Calculated properties

Formula & Space group & System & Functional & Remark & Result & experimental value \\
\hline
Ca3 O9 Sc1 Ti2 & P-3m1, no. 164 & - & rMS-RPBEl & - & density of states within about 0.4 eV of the Fermi energy 0.395 states/eV per atom & - \\
N1 O2 Zr6 & Pnnm, no. 58 & neutral nitrogen self-interstitial, relative to the pure elements, supercell of 36 atoms & PBEsol & - & defect formation energy -3.2 eV & - \\
Ge2 Ni3 Si2 & Cm, no. 8 & - & MS-PBEl & - & density of states within about 0.4 eV of the Fermi energy 0.328 states/eV per atom & - \\
CdHg2Te3 & Cc & - & CAM-B3LYP & - & calculated largest gap near E_F 2.479 eV; calculated energy gap between occupied and unoccupied states 2.479 eV & - \\
Co1 Nb1 Ti2 & P4/mmm, no. 123 & - & PET-OMat-S (machine-learned potential) & - & elastic tensor component C44 54.59 GPa; Poisson's ratio from the Hill-averaged bulk and shear moduli 0.376; longitudinal wave speed c_L in a polycrystal 5.482 km s⁻¹; polycrystalline transverse sound velocity 2.446 km s⁻¹; elastic-constant Debye temperature T_D 330.3 K & - \\
Mo1 S1 Se1 & - & phosphorus-for-selenium substitution in a sheet, 1 of 12 replaced & PBEsol & - & ionisation energy 5.6 eV & - \\
ordered InTe0.5Se0.5 & Cm, no. 8 & arsenic-for-selenium substitution, 1 of 9 replaced & rVV10 & doubtful & total spin magnetic moment of the cell 0.247 μ_B; largest local spin magnetic moment μ_spin 0.047 μ_B & - \\
Pd1 Sb1 Sr1 & I41md, no. 109 & (100) slab, 9.0-Å-thick slab & r²SCAN+SOC & - & density of states within about 0.2 eV of the Fermi energy 0.596 states/eV per atom & - \\
Y8CSe3S4 & R-3m & neutral Se vacancy, 32-atom cell, from the pure elements & PBEsol & - & defect formation energy 3.8 eV & - \\
As1 In2 P1 S4 Se4 & C2, no. 5 & - & r2SCAN & - & volume 28 A^3/atom & - \\
H6 Na2 Pd1 & Fm-3m, no. 225 & - & HSE12s & - & electron band mass 0.42 m₀ & - \\
MnCo8 & I4/mmm & (001) surface, 5.2 Å film & PBEsol & - & net magnetization 2.0 Bohr magnetons per atom & - \\
Pt3 Sr2 Zn6 & P-62m, no. 189 & (10-10) slab, 20.0-Å-thick slab & PBEsol & - & density of states within about 0.2 eV of the Fermi energy 0.374 states/eV per atom & - \\
Br1 La5 Sb3 & P63/mcm, no. 193 & neutral antimony-on-bromine antisite, 36-atom host supercell & HSE06 & - & density of states within about 0.4 eV of the Fermi energy 0.619 states/eV per atom & - \\
ordered Tl2S0.5Se0.5 & C2/m, no. 12 & - & PBEsol & - & density of states within about 0.2 eV of the Fermi energy 0.093 states/eV per atom & - \\
Mo1 Nb1 P3 Ta1 & Amm2, no. 38 & (010) slab, 8.1-Å-thick slab & HSE06 & doubtful: the cells may differ in a second way, such as a distortion that only some of them made, so their differences needn't come from the stated change & density of states within about 0.2 eV of the Fermi energy 0.421 states/eV per atom & - \\
ordered ZrIn0.5Al0.5 & Pmmm, no. 47 & (110) slab, 7.5-Å-thick slab & HSE06 & - & density of states within about 0.2 eV of the Fermi energy 0.617 states/eV per atom & - \\
grossite monocalcium dialuminate & - & lutetium-for-calcium substitution, 1 of 4 replaced & HSE06 & - & calculated largest gap near E_F 5.540 eV; calculated energy gap between occupied and unoccupied states 0.000 eV & - \\
FeN2 (iron pernitride) & Pnnm, no. 58 & zinc-for-iron substitution, 1 of 8 replaced & r2SCAN & - & a 3.811 Å; b lattice parameter 4.631 Å; cell length c 2.639 Å; ⟨d⟩ from the doped site to its 6 NNs 2.076 Å; volume change per atom 3.251 % & - \\
Co2 Ni1 & I41/amd, no. 141 & - & BEEF-vdW & - & net magnetization 1.3 Bohr magnetons per atom & - \\
As1 Ba1 P1 Ru2 & I4mm, no. 107 & lead-for-arsenic substitution, 1 of 5 replaced & PBEsol+DMFT & - & largest long-lived d-shell local moment in the paramagnetic state 0.067 μ_B; highest instantaneous on-site magnetic moment of the d electrons 1.451 μ_B & - \\
ordered PbSe0.5Te0.5 & I41/amd, no. 141 & (100) slab, 15.7-Å-thick slab & r2SCAN & doubtful & E_surf 0.2 J/m² & - \\
Cu3 Ni1 & P4/mmm, no. 123 & (110) slab, 3.5-Å-thick slab & LDA & - & spin polarization near E_F -47.65 %; largest local spin magnetic moment μ_spin 0.298 μ_B & - \\
gamma′-gallium monoselenide & R-3m, no. 166 & 2D form, thickness of 3 layers & r²SCAN+D3(BJ) & - & CBM depth below vacuum 3.8 eV & GaSe (phase not stated): electron affinity = 3.35 eV \\
Cs1 O1 Rb1 & R3m, no. 160 & - & r2SCAN & doubtful: it relaxed to a cell whose proportions differ from the given one's by over 8% & elastic tensor component C13 6.91 GPa; elastic tensor component C33 7.21 GPa; elastic tensor component C44 4.26 GPa; Poisson's ratio from the Hill-averaged bulk and shear moduli 0.272 & - \\
Ba2 Fe1 Hf1 O6 & Fm-3m, no. 225 & neutral vacant oxygen site, relative to the pure elements, supercell of 30 atoms & HSE06 & doubtful: it includes the strain energy of another functional's geometry & defect formation energy 0.1 eV & - \\
FePt & C2/m & (100) surface, 8.6 Å film & vdW-DF2 & - & electron work function 5.0 eV & - \\
As2 Ba1 Ni1 Ti1 & I-4m2, no. 119 & (100) slab, 8.0-Å-thick slab & PBEsol & - & net magnetization 0.1 Bohr magnetons per atom & - \\
Mg2 N1 Sc6 & Fm-3m, no. 225 & (111) slab, 10.4-Å-thick slab & HSE06 & - & density of states within about 0.2 eV of the Fermi energy 0.850 states/eV per atom & - \\
Ni1 Y2 Zn1 & Fm-3m, no. 225 & copper-for-nickel substitution, 25% Cu doping & PBEsol & - & density of states within about 0.4 eV of the Fermi energy 0.770 states/eV per atom & - \\
Al1 As2 In4 Sb3 & Imm2, no. 44 & (100) slab, 6.6-Å-thick slab & PBEsol & doubtful & electron work function 4.6 eV & - \\
Cu2 Ni3 Ti1 & Imm2, no. 44 & - & r2SCAN & - & ρ_calc 8.237 g cm⁻³; average nearest-neighbor distance 2.432 Å; a 4.614 Å; b lattice parameter 4.680 Å; cell length c 6.554 Å; mean nearest-neighbour (NN) distance of copper for a coordination number of 6 2.316 Å & - \\